First-principles data

MoNb₂Se₃Te₃ (space group P3m1) / SG4 / density of states within about 0.2 eV of the Fermi level: 0.615 states/eV per atom
SrCu₆F₈ (space group R-3) / PBEsol (remark: doubtful) / hole mass (harmonic mean over directions): 5.411 m_e